Formula	Space group	Case	Theory	Remark	Result
Ba2PCl	Fd-3m	-	mBJ	-	theoretical excess of the least direct gap over the band gap in mBJ 0.00 eV
Tl2Cd2O3	P21/c	-	r2SCAN+rVV10	-	formation energy -0.90 eV per atom
Na3Er2Cl9	R32	-	a learned potential, on a structure that the potential relaxed and DFT didn't	-	volume by a learned potential, on a structure that it relaxed and DFT didn't 26.90 Å³ per atom; formation energy by a learned potential, on a structure that it relaxed and DFT didn't -2.397 eV per atom; energy above rivals by a learned potential, on a structure that it relaxed and DFT didn't 18 meV per atom
Si: the Si(001) surface with 2 F and 1 Si added, structure 9c8159	-	-	our DFT code (PBEsol)	-	energy from the start 0.26 eV
NdPS	Pnma	-	DFT-r2SCAN	4f moments left out	net magnetic moment 0.00 μB per atom
CsN2	Immm	-	r2SCAN+rVV10	the magnetic order is undecided	largest atomic moment 0.07 μB; magnetisation 0.00 T; size of the spin polarisation at Fermi level 0.0 %; lead of parallel spins over the best other order -3.3 meV per magnetic atom
BaIr2P2	I4/mmm	-	r2SCAN+rVV10	-	formation energy -0.97 eV per atom
CsPb2Cl9	P63/mmc	(0001) surface	r2SCAN+rVV10	-	semilocal ionisation energy 8.34 eV; semilocal electron affinity 6.97 eV
crystal of GaP grown under hydrogen at 10^0 bar, anion share 0.5 and a temperature of 900 °C, with beryllium doping of 10^17 per cm³	-	-	VASP (PBEsol)	-	log10 of the holes per cm³ 16.98; acceptor level 0.0392 eV; log10 of the compensating charge per cm³ 13.11; supersaturation -1.27 eV
GaAs with 10^20.7 zinc dopant atoms per cubic centimetre, synthesized at 900 °C with the anion share set to 0.9	-	-	VASP (PBEsol)	in holes, at the solubility limit	log10 of the doping limit per cm³ 20.81
ScNi2SiC	Cmcm	-	DFT-r2SCAN	-	volume 12.2 Å³ per atom
CrB-type VB	Cmcm	(130) slab	r2SCAN+rVV10	-	work function 4.77 eV
GaSb with 10^18.87 zinc dopant atoms per cubic centimetre, synthesized at 400 °C with the anion share set to 0.6	-	-	HSE (33% exact exchange) defect energies in mass action	an upper limit	log10 of the compensating charge per cm³ 12
ThIr	Cmcm	(010) surface	DFT-PBE	-	surface energy 1.00 J/m²
solid solution of 20 mol% MoS2 in WS2, Nb-doped at a level of 10^20.6 cm⁻³, after growth at 1000 °C with anion share 0.8	-	-	our DFT code (r2SCAN)	an upper limit	log10 of the compensating charge per cm³ 12
VTcO6	C2	-	r2SCAN+rVV10	-	density 4.11 g/cm³; energy above competing phases 62 meV/atom; cohesive energy 5.40 eV/atom